| formula | symmetry | case | method | remark | result |
|---|---|---|---|---|---|
| zincblende CdTe | F-43m | +2% (110) biaxial strain | DFT (PBEsol) | - | strain energy 5.618 meV atom⁻¹; average in-plane normal stress (+ tensile, − compressive) 1.312 GPa |
| Gd2In2Se5S | Cm | - | rVV10 | - | B$_{0}$ 37 GPa |
| CaBiS2Br | C2/m | - | MS-B86bl | - | formation enthalpy -1.18 eV/atom |
| Ca-Co-Cu compound CaCoCu2 | R3m, No. 160 | - | DFT (r2SCAN) | - | density of states N(E) averaged over approximately E$_{F}$ ± 0.2 eV 0.563 states/eV per atom; ⟨v$_{F}$⟩ 4.412 10⁵ m/s; electron spin polarization in an energy window around E$_{F}$ -31.05 %; highest spin moment of any atom 1.836 μ_B |
| Rb$_{2}$NiBr$_{5}$ | I4mm | - | hybrid DFT (HSE06) | doubtful | hole effective mass (harmonic mean over directions) 1.133 m_0 |
| Hf$_{2}$PtAu | Cmmm | - | hybrid DFT (HSE06) | - | calculated electronic band gap 0.00 eV |
| ZrW$_{2}$S$_{6}$ | C2/m | - | r2SCAN+SOC | doubtful: it includes the strain energy of another functional's geometry | formation enthalpy -1.01 eV/atom |
| KSe | P6$_{3}$/mmc | - | hybrid DFT (HSE06) | - | calculated electronic band gap 1.95 eV |